Calculated properties

Calculations on the recoil ejection of SiHBr2 from the surface of clean Si(100)-p(2×2) (buckled dimers) + 6.8 HBr/nm² (3.642 eV center-of-mass recoil of SiHBr2 along the outward normal, with its Si atom 1.29 Å below the highest atom and 1 Si-Si bond to the substrate, cell area 1.18 nm², T = 0 K, one trajectory) with r²SCAN molecular dynamics yield a normal kinetic energy of SiHBr2 at 27.19 fs of 3.13 eV, a normal kinetic energy of SiHBr2 at 57.99 fs of 2.27 eV, a normal kinetic energy of SiHBr2 at 95.39 fs of 1.32 eV, a normal kinetic energy of SiHBr2 at 148.19 fs of 0.42 eV and a normal kinetic energy of SiHBr2 at 297.79 fs of 0.06 eV.